DFT results

According to LDA, Ti-alloyed polar Pca2₁ Hf0.5Zr0.5O2 with Ti on 12.5% of cation sites ((111) film, -2% biaxial strain, Hf14Zr14Ti4O64 SQS cell, single domain, axis 1 = long axis, axis 3 ∥ P (fluorite reference)) (remark: not checked against measurements) has an elastic constant C44 of 89 GPa, an elastic constant C55 of 102 GPa and an elastic constant C66 of 142 GPa.

At the HSE06 level, polar o-Hf0.5Zr0.5O2 co-doped with cation-site Al (6.25%) and anion-site Cl (3.12%) (zero external stress, one Hf15Zr15Al2O62Cl2 SQS supercell, one domain, index 1 for the long axis and 3 for the polar axis, pointing along P relative to fluorite) (remark: not checked against measurements) shows an elastic constant C44 of 85 GPa, an elastic constant C55 of 47 GPa and an elastic constant C66 of 99 GPa.

At the r2SCAN+rVV10 level, polar orthorhombic (Pca21) ZrO2 with Ca on 6.25% of the cation sites and Mo on 6.25% of the cation sites (stress-free, one quasi-random Zr28Ca2Mo2O64 cell, single domain, axis 1 the long one and 3 along the polarization as counted from fluorite) (remark: not checked against measurements) shows an elastic constant C44 of 79 GPa, an elastic constant C55 of 76 GPa and an elastic constant C66 of 111 GPa.

At the r2SCAN level, polar o-ZrO2 co-doped on the cation sublattice with Ge (6.25%) and Sn (6.25%) (zero external stress, one Zr28Ge2Sn2O64 SQS supercell, one domain, index 1 for the long axis and 3 for the polar axis, pointing along P relative to fluorite) (remark: not checked against measurements; the polar phase is strongly distorted) shows an elastic constant C44 of 74 GPa, an elastic constant C55 of 23 GPa and an elastic constant C66 of 83 GPa.

According to r2SCAN+rVV10, Eu-doped polar orthorhombic ZrO2 (Pca2₁) with Eu on 12.5% of cation sites and charge-compensating vacancies on 3.12% of O sites (zero external stress, one Zr28Eu4O62 SQS supercell, one domain, index 1 for the long axis and 3 for the polar axis, pointing along P relative to fluorite) (remark: not checked against measurements; a more distorted form of the stress-free polar phase is lower) has an elastic constant C44 of 68 GPa, an elastic constant C55 of 65 GPa and an elastic constant C66 of 96 GPa.

According to PBEsol, Ca-doped polar orthorhombic ZrO2 (Pca2₁) with Ca on 6.25% of cation sites and charge-compensating vacancies on 3.12% of O sites ((111) film, 0% biaxial strain, Zr30Ca2O62 SQS cell, single domain, axis 1 = long axis, axis 3 ∥ P (fluorite reference)) (remark: not checked against measurements; the polar phase is strongly distorted) has an elastic constant C44 of 66 GPa, an elastic constant C55 of 57 GPa and an elastic constant C66 of 78 GPa.

At the r2SCAN+rVV10 level, polar o-HfO2 co-doped with cation-site Al (6.25%) and anion-site H (3.12%) (zero external stress, one Hf30Al2O62H2 SQS supercell, one domain, index 1 for the long axis and 3 for the polar axis, pointing along P relative to fluorite) (remark: not checked against measurements) shows an elastic constant C44 of 97 GPa, an elastic constant C55 of 83 GPa and an elastic constant C66 of 128 GPa.

According to PBEsol, polar orthorhombic (Pca21) ZrO2 with Mg on 3.12% of the cation sites, compensating vacancies on 1.56% of the O sites and uncompensated vacancies on 1.56% of the O sites (stress-free, one quasi-random Zr31MgO62 cell, single domain, axis 1 the long one and 3 along the polarization as counted from fluorite) (remark: not checked against measurements) has an elastic constant C44 of 74 GPa, an elastic constant C55 of 75 GPa and an elastic constant C66 of 107 GPa.

According to r2SCAN, Tb-doped polar orthorhombic Hf0.5Zr0.5O2 (Pca2₁) with Tb on 18.8% of cation sites and charge-compensating vacancies on 4.69% of O sites (zero external stress, one Hf13Zr13Tb6O61 SQS supercell, one domain, index 1 for the long axis and 3 for the polar axis, pointing along P relative to fluorite) (remark: not checked against measurements; the polar phase is strongly distorted; a more distorted form of the stress-free polar phase is lower) has an elastic constant C44 of 57 GPa, an elastic constant C55 of 64 GPa and an elastic constant C66 of 78 GPa.

According to r2SCAN, polar orthorhombic (Pca21) ZrO2 with Sr on 3.12% of the cation sites and Nb on 6.25% of the cation sites (stress-free, one quasi-random Zr29Nb2SrO64 cell, single domain, axis 1 the long one and 3 along the polarization as counted from fluorite) (remark: not checked against measurements) has an elastic constant C44 of 82 GPa, an elastic constant C55 of 78 GPa and an elastic constant C66 of 115 GPa.